DFT results

Task: estimate the DFT-r2SCAN result for hydrogen diffusion along the Σ5 (310)[001] symmetric tilt grain boundary in fcc aluminum (remark: this method missed its lab check).
Answer: ΔE_seg (reference: most stable solute site in bulk Al, negative = segregation favored) -0.36 eV